First-principles data

transition-state theory on HSE06-D3(BJ)//r2SCAN+rVV10 run on otherwise H-terminated GaN(0001), reaction OH* + H* → O* + H2(g) (elimination from an adsorbed fragment; the group's H leaves with the other site's H) at two neighbouring top atoms (Ga-OH and Ga-H), 0.75 ML H coverage, 1.05 nm² surface cell (remark: not checked against measurements; the surface rearranged as it relaxed) finished: log10 of the rate constant of crossing the barrier in s⁻¹ (700 °C) = 4.4, log10 of the rate constant of crossing the barrier in s⁻¹ (900 °C) = 5.7, log10 of the rate constant of crossing the barrier in s⁻¹ (1100 °C) = 6.6
r2SCAN+rVV10 run on polar orthorhombic (Pca21) HfO2 with Lu on 18.8% of the cation sites and compensating vacancies on 4.69% of the O sites, fully relaxed, single Hf26Lu6O61 SQS (remark: the polar phase is strongly distorted; a more distorted form of the stress-free polar phase is lower) finished: volume per cation site = 33.65 Å³, mean polar displacement of the anions from their fluorite sites = 0.172 Å
LDA run on Hf0.5Zr0.5O2 in the tetragonal P42/nmc structure with Ta replacing 3.12% of the cations and N replacing 1.56% of the anions, fully relaxed, single Zr16Hf15TaO63N SQS (remark: not checked against measurements) finished: mean optical permittivity = 5.50
rev-vdW-DF2 on r2SCAN+rVV10 geometries run on amorphous-phase SiO2, one Kr atom, at the minimum-energy site of one simulation cell, centre 3.57 Å from the closest atom of the guest-free glass, closest contact Kr···O = 3.58 Å (remark: not checked against measurements; a learned potential made the glass) finished: solution energy (from the free gas, negative if bound) = -0.30 eV
PBEsol on rescaled r2SCAN geometries run on cubic scandium trialuminide (Al3Sc) [No. 221], freestanding 0.72-nm-thick (110)-oriented thin film, 5 atomic planes, Al termination on each side, ordered Cl adsorption on the top surface at 4.2 atoms nm⁻² finished: density of states at the Fermi level (per atom of the conductor) = 0.405 states/(eV atom)
r2SCAN+rVV10 on r2SCAN geometries run on cubic silicon (Si) [No. 227], (111) cleavage through a layer of substitutional Mg on Si sites, 1.95 Mg atoms/nm² (1 per 4 primitive surface cells), charge-neutral supercell, cleaved between atomic layers 2.36 Å apart (remark: not checked against measurements) finished: change in the rigid work of separation per Mg atom (from the pure crystal's) = -1.46 eV, peak traction (in rigid separation, estimated at r2SCAN's peak opening) = 19.7 GPa, relative change in the peak traction (from the pure crystal's, estimated at r2SCAN's peak opening) = -13.2 %
ωB97M-V/SMD//B3LYP-D4 run on third activated complex formed as water breaks the Si–N bond of Si(NHSiH3)(NH2)2-NHSiH3 (a cluster mimicking silicon nitride) with the help of H3PO4 in an aqueous medium, 3 further explicit waters, etchant at 1 mol/L, associative path; at this point: 2 H transfers finished: Si-N Wiberg bond order (bond to the leaving group) = 0.79, intrinsic atomic orbital charge on the central Si = 1.73 e, intrinsic atomic orbital charge on the leaving N = -1.19 e
harmonic transition-state theory on r2SCAN+rVV10//rev-vdW-DF2 run on conversion of AlCl* + H* to Al* + HCl* over the molybdenum (321) surface (remark: the same calculation in rev-vdW-DF2 missed its lab check on barriers; no saddle, and the path may rise further) finished: log10 of the forward rate constant in s⁻¹ (200 °C, per site at unit coverages) = -13.0, log10 of the forward rate constant in s⁻¹ (300 °C, per site at unit coverages) = -8.2, log10 of the forward rate constant in s⁻¹ (400 °C, per site at unit coverages) = -4.8
scalar-relativistic ωB97M-V run on isolated neutral Co–Y atom pair, head-on impact, CM-frame energies, lowest electronic state obtained (remark: not checked against measurements) finished: distance of closest approach (at 1000 eV) = 0.591 Å, distance of closest approach (at 3000 eV) = 0.4111 Å
RPBE ΔSCF on r2SCAN+rVV10 geometries run on bare cubic TaN(100), distorted, O atom (bonded to C, and to Ta of the surface) of intact adsorbed HCOOH, coverage 0.65 per nm² (remark: its lab check passed, but had no case like this; the thin slab distorts; the surface is metastable, as it has a lower form; the slab is probably too thin, so it may be 0.4 eV off; at best metastable, as a reacted form is lower) finished: core-level O 1s binding energy (from the Fermi level, calibrated to one measured line) = 531.72 eV
r2SCAN on r2SCAN+rVV10 geometries run on clean α-Al2O3(0001) surface, intact adsorbed W(CO)6, surface coverage 0.73 nm⁻² finished: shift of the vacuum level by the adsorbate (relative to the adsorbate-free surface) = -1.40 eV
r2SCAN+rVV10 run on Sr-site-substituted SrTiO3 in the perovskite structure (3 Ba per 4 f.u.), lowest arrangement found, (111) film at 0% biaxial strain, space group Pm (remark: not checked against measurements; for one orientation of the dopants) finished: strain energy relative to the stress-free cell = -0.3 meV per formula unit, mean in-plane stress (positive if tensile) = -0.1 GPa
r2SCAN+rVV10//rev-vdW-DF2 run on an adlayer of AlCl on Al-terminated RuAl(100), 1.07 nm² cell (remark: not checked against measurements; at best metastable in rev-vdW-DF2) finished: mean adsorption energy per adsorbate (negative if bound) (11.2 per nm²) = -1.87 eV
r²SCAN run on tetragonal (P42/nmc) ZrO2 with La on 12.5% of the cation sites and Nb on 12.5% of the cation sites, stress-free, one quasi-random Zr24La4Nb4O64 cell (remark: not checked against measurements) finished: shortest edge of the pseudocubic cell = 5.173 Å, middle edge of the pseudocubic cell = 5.183 Å, longest edge of the pseudocubic cell = 5.268 Å
r2SCAN+rVV10 run on NiAl(110) with 1.1 F per nm² on its terrace, etch step *Ni + *F → NiF(g) (the Ni is an adatom, and takes F from the terrace), simulation cell with a 0.92 nm² cross-section parallel to the surface (remark: not checked against measurements; another form of the site takes a further ligand with no barrier) finished: activation barrier = 0.07 eV, reverse barrier (from the adsorbed products) = 0.13 eV
ωB97M-V//PBE0-D3(BJ) run on the gas-phase reaction ScCl3(NH3) → ScCl3 + NH3 (remark: not checked against measurements) finished: bond dissociation enthalpy at 298 K = 152.0 kJ/mol, Gibbs energy of reaction at 298 K and 1 bar = 113 kJ/mol, Gibbs energy of reaction at 500 K and 1 bar = 85 kJ/mol, Gibbs energy of reaction at 700 K and 1 bar = 58 kJ/mol